DFT results

* (110) Sc₅Ir₄Ga surface [P4/mmm], 9.1 Å slab: r2SCAN meta-GGA WF 4.05 eV
* Ca₂Pt₄AuSn₃ [C222], tin-site zinc (5-fold site), 1 in every 9 substituted: HSE06 hybrid DFT density of states N(E) averaged over approximately EF ± 0.4 eV 0.338 states/eV per atom
* Pt4Se3S [P-1]: HSE06 hybrid DFT atomic volume 18.9 Å3/atom
* Ba2PbB6O12 [R-3], neutral O vacancy (next to 1 B), 42-atom cell, from the pure elements: HSE06 hybrid DFT energy of formation 6.01 eV
* CdSnHg2Se4 [Pmn21]: r2SCAN meta-GGA ΔHf -0.33 eV/atom
* Lu₃Sc₃Se₄S₄ [P-1]: MACE-MPA-0 (machine-learned potential) Voigt–Reuss–Hill shear modulus 36.60 GPa, polycrystalline Young's modulus (Hill) 88.49 GPa, frequency of the highest optical mode at Γ in the computed cell 295.7 cm⁻¹, ΔE_mix vs. C2/m Sc₃Se₂S₂ and C2/m Lu₃Se₂S₂ 7.475 meV/atom, Voigt-Reuss-Hill Poisson ratio ν_VRH 0.209, longitudinal sound velocity vl (polycrystalline) 4.164 km s⁻¹
* Y₂ScZn [P4mm], neutral scandium vacancy, 32-atom supercell, referenced to the pure elements: r2SCAN meta-GGA energy of formation 2.05 eV
* La₂YNi [P4mm]: DFT (PBEsol) density of states N(E) averaged over approximately EF ± 0.2 eV 1.233 states/eV per atom, mean Fermi velocity ⟨vF⟩ 3.011 10⁵ m/s, Voigt–Reuss–Hill shear modulus 17.65 GPa, polycrystalline Young's modulus (Hill) 46.01 GPa, C11 84.92 GPa, C12 27.87 GPa
* InSnSb [F-43m]: WC calculated E_gap 0.00 eV
* tetragonal zircon BiVO₄ [I4₁/amd]: HSE06 hybrid DFT calculated E_gap 3.87 eV
* BaLaTe₂ [P4/mmm], neutral barium-on-lanthanum antisite, 32-atom host supercell: r2SCAN meta-GGA (remark: doubtful) density of states N(E) averaged over approximately EF ± 0.4 eV 0.536 states/eV per atom
* MgPd₂Ga [Fm-3m]: r2SCAN+rVV10 density of states N(E) averaged over approximately EF ± 0.2 eV 0.376 states/eV per atom, mean Fermi velocity ⟨vF⟩ 9.110 10⁵ m/s